DFT results

Compound & Space group & System & Theory & Remark & Result & observed \\
\hline
Pt4Te3SSe4 & - & sheet & RPBE & doubtful & E$_{vac}$ − E$_{VBM}$ 4.92 eV & - \\
rhombohedral SnSb$_{2}$Se$_{2}$Te$_{2}$ & R3m, No. 160 & - & PBE+D3(BJ) & - & lattice parameter along the a axis 4.202 angstrom; c 39.63 angstrom; mass density 6.375 g/cm3; ⟨d$_{NN}$⟩ 2.935 angstrom; average interlayer distance d 13.21 angstrom & - \\
Mo & Im-3m & Au substituting for Mo, 1 in 32 & MACE-MPA-0 (machine-learned potential) & - & ΔE$_{sub}$ 1.28 eV & - \\
Cd3HgSeTe3 & R3m & (11-20) surface, 4.5 Å film & DFT-PBE & - & calculated band gap E$_{g}$ 2.07 eV & - \\
rutile stannic oxide (100) surface & - & slab thickness = 12.1 Å & DFT-PBEsol & - & calculated direct gap E$_{g}$,dir 1.271 eV & bulk SnO2 (rutile, P42/mnm): band gap 3.7 eV (0 K) \\
MoSSe & - & neutral missing sulfur atom in a sheet, 36-atom simulation cell, with respect to the elemental phases & DFT-PBEsol & - & formation energy E$_{f}$ 3.12 eV & - \\
trigonal magnesium mercury zinc sulfide MgHgZnS$_{3}$ (11$\bar{2}$0) surface & P3m1, No. 156 & slab thickness = 6.0 Å & DFT-PBEsol & - & conduction band minimum below the vacuum level 3.96 eV & - \\
tetragonal GeCu$_{2}$O$_{4}$ (101) surface & I$\bar{4}$2m, No. 121 & slab thickness = 4.1 Å & BLYP & - & E$_{vac}$ − E$_{VBM}$ 6.85 eV & - \\